## NaIrS2 (P63/mmc)
r2SCAN, of the electrons alone, at long wavelengths results
birefringence: 0.919
refractive index: 2.912